Within r²SCAN, monoclinic EuYAl$_6$(BO$_3$)$_8$ (C2) is found to have an E$_f$ of -3.0 eV per atom.
Within r²SCAN, tetragonal NiPdZnGa (P4mm) is found to have a V$_{zz}$ at the Ni nucleus of -0.44 ×10²¹ V/m², a nickel electric field gradient (EFG) asymmetry parameter of 0.00, a Ni quadrupolar coupling magnitude of 1.71 MHz, a maximum nickel nuclear quadrupole resonance (NQR) frequency of 0.856 MHz, a V$_{zz}$ at the Pd nucleus of 0.93 ×10²¹ V/m² and a palladium electric field gradient (EFG) asymmetry parameter of 0.00.
orthorhombic TiCrSb (Pnma) was studied in r²SCAN, where its E$_f$ equals -0.3 eV per atom.
Within r²SCAN+rVV10, monoclinic SnIrSe$_3$ (P2$_1$/m) is found to have a density of states at the Fermi level of 0.34 per eV per atom.